Calculations on a Zn atom (with a share of the trapped electrons; neighbours O at 1.85 and 2.05 Å; nearest metal In at 2.53 Å; 2.18 Å from the defect) at an O vacancy (charge 0; the missing O was bonded to 1 In and 2 Zn; nearest metals In at 2.0 Å, Zn at 2.2 Å, Zn at 2.6 Å, Ga at 3.1 Å and Ga at 3.3 Å) in a-InGaZnO4 at a low density of 4.75 g/cm³ with LAK on r²SCAN geometries (remark: such values missed their lab check; a learned potential made the glass; includes a lasting rearrangement of the glass; the sign means little, as η is near 1) yield a quadrupole coupling C_Q of ⁶⁷Zn of 46.4 MHz and a field-gradient asymmetry η of 0.85.